Calculated properties

crystal; symmetry; system; theory; calculated band gap [eV]
Ca₂PbSnO₆; P2₁/c; (010)-oriented surface, 11.6 Å thin film; HSEsol; 2.31